Crystal; Symmetry; Case; Theory; Result; measured
tetragonal Ga1 Ge2 Sb1; I-42d, No. 122; (114)-oriented surface; r2SCAN+rVV10; surface energy per unit area 0.9 J m⁻²; -
monoclinic Cu2 S3 Se1 Si1 Zn1; Cm, No. 8; -; r2SCAN+rVV10; "lattice thermal conductivity along the a axis at 300 K from the Boltzmann transport equation with r2SCAN 7.76 W m-1 K-1; r2SCAN lattice thermal conductivity κL in the b direction at 300 K from the phonon Boltzmann equation 6.65 W m-1 K-1; κL along c at 300 K (r2SCAN-BTE) 7.05 W m-1 K-1; phonon mean free path at 50% cumulative lattice thermal conductivity at 300 K (BTE, r2SCAN) 168.1 nm; average LTC at 300 K excluding isotope scattering, from r2SCAN Boltzmann transport calculations 7.18 W m-1 K-1; 4-phonon to total scattering rate ratio for heat-carrying modes (phonon BTE, r2SCAN, 300 K) 12.9 %"; -
SrZrGe2O7; C2; -; r2SCAN; formation enthalpy -2.7 eV per atom; -
Ag2HgGeSe4; I-4; -; r2SCAN+rVV10; "mass density 6.39 g/cm^3; decomposition energy (negative if stable) 16 meV atom⁻¹; cohesion energy 2.97 eV per atom"; -
hexagonal Ga2 Na1 Zn3; P6/mmm, No. 191; -; r2SCAN; volume 18 Å³ per atom; -
alpha-Si3N4; P31c; -; r2SCAN; electronic dielectric permittivity εel (r2SCAN meta-GGA) 4.01; Si3N4 (phase not stated): electronic permittivity 4
tetragonal Ba5 O4; I4/m, No. 87; -; r2SCAN; formation enthalpy -2.4 eV per atom; -
orthorhombic Co5 Ga6 Mn1; Immm, No. 71; -; r2SCAN; "G 69 GPa; Young's modulus (Y) 182 GPa"; -
tetragonal As1 Be1 Li1; P4/nmm, No. 129; -; r2SCAN; formation enthalpy -0.6 eV per atom; -
monoclinic Ag1 In1 Mg1 Se3; Cm, No. 8; -; phonons at Γ and the response to a field (r2SCAN+rVV10); "total (electronic + ionic) dielectric constant passed to AMSET 9.1; effective polar phonon energy 27 meV"; -
rhombohedral Hf7 O16 Sr2; R-3, No. 148; -; HSE06; calculated energy band gap 6.1 eV; -
Fe3Co3Si2; R3m; -; r2SCAN; formation enthalpy -0.4 eV per atom; -